Computed values

* CH adsorbed on Ru(0001) with an N precoverage of 5.9 nm⁻², surface cell area 1.02 nm²: rev-vdW-DF2 smallest bond length between C of the adsorbate and Ru of the surface 2.00 angstrom, C–H bond length in the adsorbate 1.10 angstrom